[DFT-r2SCAN] YMn2SnSi in I4mm, No. 107, uniaxially strained by +2% along [110]: net magnetization = 0.00 μB/atom
[GLLB-SC] PbCdSe2 in I-42d, No. 122 (remark: doubtful): me* = 0.52 mₑ
[DFT-PBEsol] ordered Si0.5Ge0.5 in P-4m2, No. 115, under biaxial strain of +1.5% in the (100) plane, other dimensions fixed: computed min. direct gap = 0.362 eV
[DFT-HSE06] Sr2RhCdN in P4/mmm, No. 123, uniaxially strained by +1% along [001]: electronic density of states near the Fermi level (within about 0.2 eV) = 0.258 states/eV per atom
[HSE12] Cu4Si in I4/m, No. 87, uniaxially strained by -0.5% along [110]: electronic density of states near the Fermi level (within about 0.2 eV) = 0.162 states/eV per atom
[DFT-HSE06] BaSrCa4P2Bi2 in I4mm, No. 107: computed E_gap = 1.60 eV
[PBEsol+DMFT] AlTi2C in Cmmm, No. 65: long-time d-shell moment in the paramagnet (maximum over sites) = 0.186 μ_B, max. instantaneous d moment = 1.609 μ_B, quasiparticle mass renormalization = 1.200
[DFT (LDA)] Sr2SI2 in R-3m, No. 166: ΔHf = -2.30 eV/atom
[DFT-r2SCAN] Mn2PdAl3 in P4/mmm, No. 123, ferromagnetic configuration: electronic density of states near the Fermi level (within about 0.4 eV) = 0.430 states/eV per atom, spin polarisation near the Fermi level = -23.34 %, highest spin moment of any atom = 2.519 μ_B
[DFT-HSE06] Zr2CrWTa4C8 in P-1, No. 2, under biaxial strain of -3% in the (001) plane: computed E_gap = 0.00 eV
[PBEsol+SOC] Ti2Si2CrC5 in P3m1, No. 156: highest spin moment of any atom = 1.941 μ_B, maximum absolute local orbital moment = 0.022 μ_B
[DFT-r2SCAN] Ti3W3CN5 in P3m1, No. 156: mass per unit volume = 10.83 g/cm³, average nearest-neighbor distance = 2.125 angstrom, lattice parameter along the a axis = 2.954 angstrom, cell parameter along the c axis = 15.78 angstrom, mean distance d_avg of the 6 nearest atoms from the W site = 2.199 angstrom
[DFT-r2SCAN] Pt3Ni5Ge3Si5 in Cm: shortest bond length from Pt to its first coordination sphere = 2.386 angstrom, largest Pt–ligand distance in the first coordination shell = 2.881 angstrom
[MACE-MPA-0 (machine-learned potential)] Pb2BiTaO6 in P4/mmm, at 2 GPa: mean atomic volume = 15.4 Å³ per atom
[SevenNet-l3i5 (machine-learned potential)] Sc2VAlO6 in R3, No. 146: mean atomic volume = 10.7 Å³ per atom
[DFT-r2SCAN] Hf2SnGeO8 in Cmmm, No. 65: mean atomic volume = 11.6 Å³ per atom
[PET-OMat-S (machine-learned potential)] Al2Ga2N3As in P3m1, No. 156, -3.6% strain along the [0001] axis, no transverse cell relaxation: E(ε) − E(0) = 15.22 meV atom⁻¹, uniaxial stress σ (positive in tension) = -10.25 GPa
[DFT-r2SCAN] NaBi in P63/mmc, No. 194: average electron speed at the Fermi level = 4.203 10⁵ m/s
[GAM] ordered In0.25Sc0.75N in Imm2, No. 44: mean atomic volume = 14.2 Å³ per atom
[DFT-r2SCAN] NbWB2 in P1, No. 1, P1 ordering, 60% unlike pairs: electronic density of states near the Fermi level (within about 0.4 eV) = 0.333 states/eV per atom, E − E(Amm2 ordering) = -0.066 meV atom⁻¹
[DFT-PBEsol] Hf4FeCu3 in Pmmm, No. 47: computed E_gap = 0.00 eV
[EAM (force field)] Pt4CuAl3 in P2/m (remark: doubtful: it relaxed to a cell whose proportions differ from the given one's by over 8%): lowest zone-center optical phonon frequency (negative if imaginary) = 52.42 1/cm
[DFT-PBEsol] Zr2NbMn2 in Immm, No. 71 (remark: without LO-TO splitting): maximum zone-center phonon frequency (no LO-TO splitting) = 260 1/cm
[rMS-RPBEl] Cr3NiSi4 in R3, No. 146 (remark: doubtful: it includes the strain energy of another functional's geometry): ΔHf = -0.24 eV/atom
[TM] CoPtSi2 in Pmc21, No. 26: computed E_gap = 0.00 eV
[PBEsol+SOC] NbCoNiAl in F-43m, No. 216, under biaxial strain of -0.5% in the (001) plane: net magnetization = 0.18 μB/atom
[PET-MAD-S 1.6 (machine-learned potential)] BaCaZn2 in R3m: lowest zone-center optical phonon frequency (negative if imaginary) = 62.13 1/cm
[DFT-HSE06] YScO4 in Cm, -1% biaxial strain in the (001) plane: mean atomic volume = 11.6 Å³ per atom
[DFT-PBEsol] Co3Ni in P63/mmc, No. 194, uniaxially strained by -1.6% along [1-100]: mean transverse normal strain = 0.458 %
[DFT-PBEsol] GaBr2I in P63/mmc, No. 194: ΔHf = -0.41 eV/atom
[MVS] Cs5AuO2Se in P4/mmm, No. 123: reflectivity R(λ = 589 nm) = 11.04 %, RI at 589 nm = 1.994, extinction coefficient at 589 nm = 0.036, RI at 193 nm = 1.554, extinction coefficient at 193 nm = 0.780
[r2SCAN+D3(BJ)] CdI2-type nickel dioxide: mean atomic volume = 9.7 Å³ per atom